DFT results

Al(CH$_3$)Br* → AlBr* + CH$_3$* on Mo(321) by RPBE//rev-vdW-DF2 (remark: further bonds break past the saddle) => E$_a$ from the adsorbed reactant 0.05 eV
In-Ga-Zn oxide (amorphous, 2:1:2 metal atomic ratio), O atom (bonded to 1 Ga and 3 Zn; 2.48 Å from the defect) at an O vacancy (charge +2; the missing O was bonded to 1 Ga and 3 Zn; nearest metals Ga at 2.1 Å, Zn at 2.2 Å, Zn at 2.3 Å, Zn at 2.7 Å and Zn at 3.2 Å) by LAK on r²SCAN geometries (remark: such values missed their lab check; a learned potential made the glass; includes a lasting rearrangement of the glass) => oxygen-17 quadrupolar coupling C_Q -2.55 MHz
bare Cu(111), reaction CoCp2 → Co(C5H5)* + C5H5* (CoCp2 = bis(cyclopentadienyl)cobalt) at a full inhibitor layer of aniline (bound by aniline → C6H6N* + ½ H2; 5.4 per nm²), less one molecule per cell,, 1.48 nm² cell, gas at 10 Pa by transition-state theory on optB88-vdW//r²SCAN+rVV10 (remark: not checked against measurements; a surface atom is drawn up, over an unknown barrier; from a constrained structure, not a true saddle; with estimated vibrations) => log10 of the rate constant from the adsorbed state in s⁻¹ at 250 °C -25.1
zinc-blende GaAs in F-43m, In on Ga's site, with the pure elements as reservoirs by HSE06 hybrid DFT (remark: not checked against measurements) => formation energy (E$_F$ = E$_g$/2) 0.43 eV, favoured charge state with the Fermi energy at the middle of the band gap 0.00 e, formation energy (charge 0, Fermi level at VBM) 0.43 eV